DFT results

HSE06-D3(BJ)//r2SCAN+rVV10 gives the reaction O-Al(OiPr)2* + H2O → O-Al(OH)(OiPr)* + iPrOH (co-reactant's ligand exchange; following O-H* + Al(OiPr)3 → O-Al(OiPr)2* + iPrOH; the grafted Al is bonded to one O and one OH of the surface) on α-cristobalite SiO2(101) with 4.9 single silanols per nm² (1.63 nm² cell) an E_LUMO of the reacted slab vs. vacuum (any gas-phase product removed) of -1.55 eV.